When Hf6FeAs2 [P-62m] is calculated with DFT (r2SCAN), the E_f is -0.63 eV/atom.

We ran r2SCAN+D3(BJ)-ATM on LiBaGaP2 [C2/m] (remark: doubtful: it includes the strain energy of another functional's geometry) and found that its E_f is -0.96 eV/atom.

When Au3Ag7 [C2/m] is calculated with DFT (r2SCAN), the E_f is -0.06 eV/atom.

We ran DFT-PBEsol on Zr5C4N [Immm] and found that its E_f is -1.18 eV/atom.

We ran AM05 on scheelite-type LuVO4 [I4_1/a] (remark: doubtful: it includes the strain energy of another functional's geometry) and found that its E_f is -2.99 eV/atom.

When Si7C [I-42m] is calculated with DFT-PBEsol, the E_f is 0.08 eV/atom.

When RuCo2Ni2Al5 [Amm2] is calculated with hybrid DFT (HSE06) (remark: doubtful: it includes the strain energy of another functional's geometry), the E_f is -0.70 eV/atom.

We ran DFT-PBEsol on SrNi4In2 [I4/mcm] and found that its E_f is -0.19 eV/atom.

We ran DFT (r2SCAN) on NbVW2Si2C6 [Cm] and found that its E_f is 0.12 eV/atom.

We ran GAM on MoWSi6C8 [Amm2] (remark: doubtful: the cells may be in different spin or electronic states, so their differences needn't come from the stated change) and found that its E_f is 0.52 eV/atom.

When CrCo4Ga3 [P4/mmm] is calculated with optB88-vdW (remark: doubtful: it includes the strain energy of another functional's geometry), the E_f is -0.15 eV/atom.

We ran DFT (r2SCAN) on CaAl2B2O7 [R-3c] and found that its E_f is -3.11 eV/atom.

We ran hybrid DFT (HSE06) on Cs2CaZn2Se3S [Cm] and found that its E_f is -1.35 eV/atom.

We ran DFT (r2SCAN) on ordered BaSe0.8Te0.2 [I4/m] and found that its E_f is -2.32 eV/atom.

We ran r2SCAN+SOC on BaPtGe3 [I4mm] (remark: doubtful: it includes the strain energy of another functional's geometry) and found that its E_f is -0.67 eV/atom.

We ran DFT-PBEsol on In2Ga3AlP4Sb2 [Cm] and found that its E_f is -0.19 eV/atom.

When SbS2 [C2/m] is calculated with r2SCAN+D3(BJ), the E_f is -0.32 eV/atom.

When Ba3La4O9 [R3] is calculated with AM05 (remark: doubtful: it includes the strain energy of another functional's geometry), the E_f is -3.13 eV/atom.

We ran DFT-PBEsol on LaLu3Ni4Sn2 [Amm2] and found that its E_f is -0.59 eV/atom.

We ran DFT (r2SCAN) on Ta2VRu5 [Pbam] and found that its E_f is -0.39 eV/atom.

We ran hybrid DFT (HSE06) on ordered InAs0.5Sb0.5 [C2/m] (remark: doubtful: it includes the strain energy of another functional's geometry) and found that its E_f is -0.04 eV/atom.

When AgNbS3 [Cmcm] is calculated with DFT-PBEsol, the E_f is -0.75 eV/atom.

When V5Ru [Cmmm] is calculated with DFT-PBEsol, the E_f is -0.21 eV/atom.

When Ba4Pb2Bi5 [P2/m] is calculated with SG4 (remark: doubtful: it includes the strain energy of another functional's geometry), the E_f is -0.64 eV/atom.